Compound & System & Method & Remark & Onset of the O K-edge absorption (where the cross-section reaches 0.25 Mb) [eV] & Centroid of the O K-edge absorption (over 528 to 548 eV) [eV] & Peak energy of the O K-edge absorption (1st of 2 peaks) [eV] & Peak energy of the O K-edge absorption (2nd of 2 peaks) [eV] \\
\hline
non-crystalline In2O3 & O atom (neighbours In at 2.05 Å (which has 6 O), In at 2.07 Å (5 O), In at 2.11 Å (6 O)), non-defective cell, melt-quench realization 1, spectrum broadened by 1 eV, photon energies calibrated using the experimental ZnO peak & r²SCAN with a full core hole & such values missed their lab check; a learned potential made the glass & 531.51 & 538.18 & 533.4 & 538.1 \\